Compound	Space group	Functional	Formation energy per atom [eV/atom]
MgNi5	Cmmm	PBEsol	0.0